Crystal & Space group & Case & Method & Remark & Total spin magnetic moment of the cell [μ_B] & Largest atomic spin magnetic moment [μ_B] \\
\hline
MgV$_4$S$_8$ & F$\bar{4}$3m & substitutional phosphorus impurity at the sulfur site (P$_{\mathrm{S}}$) (4-fold site), 1 in 32 & PBEsol & doubtful: the moment doesn't fit the electron count, so bands are partly filled on this k-mesh & 22.5 & 1.303 \\
In$_2$AlN$_3$ & Cm & neutral vacant indium site (Va$_{\mathrm{In}}$) (site 3 of 4), 36-atom cell & r²SCAN & - & 3.001 & 0.500 \\
ZnIn$_2$S$_2$Se$_2$ & P1 & substitutional phosphorus impurity at the selenium site (P$_{\mathrm{Se}}$) (site 2 of 2), 1 in 10 & LDA & - & 1 & 0.747 \\
Ag$_2$Cr$_2$O$_7$ & P$\bar{1}$ & substitutional lead impurity at the silver site (Pb$_{\mathrm{Ag}}$) (5-fold site), 1 in 8 & LDA & - & 1 & 0.580 \\
pyrochlore Mn$_2$Sb$_2$O$_7$ & - & substitutional sulfur impurity at the oxygen site (S$_{\mathrm{O}}$) (4-fold site), 1 in 28 & r2SCAN+rVV10 & not the ground state & 40 & 4.434 \\
MgMoN$_2$ & P6$_3$/mmc & substitutional iron impurity at the molybdenum site (Fe$_{\mathrm{Mo}}$), 1 in 8 & PBEsol & - & 2.041 & 1.913 \\
GaAl$_2$B$_2$As$_5$ & R3m & substitutional lead impurity at the gallium site (Pb$_{\mathrm{Ga}}$), 1 in 4 & HSE06 & doubtful & 0.000 & 0.000 \\
KInP & C2/m & neutral vacant indium site (Va$_{\mathrm{In}}$), 36-atom cell & PBEsol & doubtful & 0.476 & 0.111 \\